Computed values

C5 Fe1 S5 (C2/c, monoclinic), at 4 GPa / r2SCAN+rVV10 (remark: without LO-TO splitting) / highest-frequency Γ mode without LO–TO splitting: 1435 cm-1
Au1 P1 Pt5 (P4/mmm, tetragonal) / DFT (LDA) (remark: without LO-TO splitting) / highest-frequency Γ mode without LO–TO splitting: 363 cm-1
InSbS2 (P2/m) / PET-MAD-S 1.6 (machine-learned potential) (remark: without LO-TO splitting) / highest-frequency Γ mode without LO–TO splitting: 341 cm-1
MgSnZn2O4 (Imm2) / SevenNet-0+D3(BJ) (machine-learned potential) (remark: without LO-TO splitting) / highest-frequency Γ mode without LO–TO splitting: 560 cm-1
Ag2CuAl2 (I4/mmm) / SevenNet-0 (machine-learned potential) (remark: without LO-TO splitting) / highest-frequency Γ mode without LO–TO splitting: 299 cm-1
Al1 Mn1 Nb6 (Pm-3, cubic) / hybrid DFT (HSE06) (remark: without LO-TO splitting) / highest-frequency Γ mode without LO–TO splitting: 320 cm-1
In2 Ir3 Sr1 (P6/mmm, hexagonal) / DFT (PBEsol) (remark: without LO-TO splitting) / highest-frequency Γ mode without LO–TO splitting: 240 cm-1
Cd2In2O5 (R3m) / MACE-MPA-0 (machine-learned potential) (remark: without LO-TO splitting) / highest-frequency Γ mode without LO–TO splitting: 545 cm-1
Al1 Co1 In1 Rh1 (F-43m, cubic) / MACE-MPA-0 (machine-learned potential) (remark: without LO-TO splitting) / highest-frequency Γ mode without LO–TO splitting: 253 cm-1
Fe7 Pd1 (Pmmm, orthorhombic) / rVV10 (remark: without LO-TO splitting) / highest-frequency Γ mode without LO–TO splitting: 295 cm-1
CsAgGeF6 (P312) / PBEsol+D3 (remark: without LO-TO splitting) / highest-frequency Γ mode without LO–TO splitting: 575 cm-1
Al1 Cd1 Cl5 (Immm, orthorhombic) / PET-MAD-S 1.6 (machine-learned potential) (remark: without LO-TO splitting) / highest-frequency Γ mode without LO–TO splitting: 342 cm-1